Simulation summary

DFT-r2SCAN gives H interstitial in 3:1:1 (In:Ga:Zn) amorphous In-Ga-Zn oxide (-1 charge state, OH with O bonded to In×2 (2.25/2.37 Å), d(H···O) = 2.78 Å to the next O) (remark: a learned potential made the glass; this method's wavenumbers just missed their lab check) a harmonic ν(O-H) of 3704 1/cm, an O-H bond length of 0.968 Å and a H Bader charge of 0.54 e.
LAK + Boltzmann transport with a constant mean free path gives rock-salt ScSb (Fm-3m) (r2SCAN structure) (remark: not checked against measurements; without dispersion, so weakly bound layers or chains may lie too far apart) a relative resistivity change in a transverse magnetic field (orbital effect, averaged over three axes, B times mean free path of 100 T nm) of 1.2 %, a relative resistivity change in a transverse magnetic field (orbital effect, averaged over three axes, B times mean free path of 1000 T nm) of 68 %, an orbital magnetoresistance with field parallel to current (average of three axes, B times mean free path = 100 T nm) of 0.098 % and an orbital magnetoresistance with field parallel to current (average of three axes, B times mean free path = 1000 T nm) of 1.7 %.
DFT-r2SCAN gives an O atom (bonded to 4 In; 3.95 Å from the defect) at an O vacancy (charge 0; the missing O was bonded to 2 In and 1 Ga; nearest metals In at 1.6 Å, In at 1.8 Å, Ga at 2.2 Å, Ga at 3.6 Å and Ga at 3.7 Å) in amorphous indium gallium oxide with an atomic In:Ga ratio of 1:1 (remark: such values missed their lab check; a learned potential made the glass) an electric quadrupole coupling constant C_Q of the O-17 nucleus of 3.16 MHz and an asymmetry ηQ of the quadrupole coupling tensor of 0.78.
r2SCAN+SOC gives anti-CdI2-type CTa₂ (geometry optimized at the r²SCAN level) a ballistic conductance per unit area across the (0001) plane of 0.276 ×10¹⁵ S/m², a ballistic conductance per unit area across the (101̄0) plane of 0.228 ×10¹⁵ S/m², a ballistic conductance per unit area across the (112̄0) plane of 0.227 ×10¹⁵ S/m² and a ballistic conductance per unit area across the (101̄1) plane of 0.249 ×10¹⁵ S/m².
r2SCAN+rVV10 predicts that the reaction OH* + EtSH → SEt* + H2O (EtSH = ethanethiol) on methylated amorphous SiO₂ with 2.8 Si-CH₃/nm² and 1.4 OH/nm² (model of SiOCH) (1.45 nm² supercell) (remark: not checked against measurements; one patch of a glass that a learned potential made; the slab may have a lower form) has a ΔEr for forming the adsorbed products from the non-interacting reactants of 0.02 eV, a ΔE, separated reactants → separated products of 0.39 eV and an energy required to desorb the gaseous product of 0.36 eV.
r2SCAN+rVV10//rev-vdW-DF2 predicts that CH₃CH₂CH₃ adsorption on Ru/Si-terminated CsCl-type RuSi(110) (remark: the same calculation in rev-vdW-DF2 missed its lab check on binding energies) has an adsorption Gibbs free energy ΔG_ads(T, p) at T = 200 °C and p = 10 Pa, harmonic approximation of 0.65 eV, an adsorption Gibbs free energy ΔG_ads(T, p) at T = 300 °C and p = 10 Pa, harmonic approximation of 0.87 eV and an adsorption Gibbs free energy ΔG_ads(T, p) at T = 400 °C and p = 10 Pa, harmonic approximation of 1.08 eV.
harmonic free energies on r2SCAN+rVV10//rev-vdW-DF2 predicts that CO-covered Sc/Si-terminated ScSi(010) (c < a < b setting) (surface cell area 1.16 nm²) (remark: not checked against measurements; rough, and ignores reactions) has a coverage in equilibrium with 10 Pa of CO at 200 °C of 3.4 per nm², a coverage in equilibrium with 10 Pa of CO at 300 °C of 3.4 per nm² and a coverage in equilibrium with 10 Pa of CO at 400 °C of 3.4 per nm².
TASK on r2SCAN geometries predicts that heavily doped Ge (Fd-3m) with Ga substituting for 1.56% of the host atoms (6.8×10²⁰ cm⁻³) (periodic neutral impurities, r2SCAN lattice of the undoped host, spin-orbit coupling neglected, conduction band minimum taken at the L point) (remark: not checked against measurements) has a penetration of the Fermi level into the valence band of 0.355 eV and an E_CBM − EF of 1.113 eV.